Simulation summary

According to harmonic transition-state theory on optB88-vdW//rev-vdW-DF2, the reaction Rh(CH2CHCHCH2)(Cp)* → Rh(Cp)* + CH2CHCHCH2* on Rh(111) precovered with 1.9 (Cp) per nm² (slab area 1.57 × 10⁻¹⁴ cm² per cell) (remark: the same calculation in rev-vdW-DF2 missed its lab check on clean surfaces' barriers; an adsorbate's ring lies on the surface, and has nearly left its metal; an adsorbed state may be short-lived; the barrier may be too high, as the path starts above the reactants' lowest state; DFT didn't follow the whole path; may be too fast, as any rise to the separated fragments isn't counted) has a lg(k_fwd/s⁻¹) at 200 °C of -0.9, a lg(k_fwd/s⁻¹) at 300 °C of 1.4 and a lg(k_fwd/s⁻¹) at 400 °C of 3.0.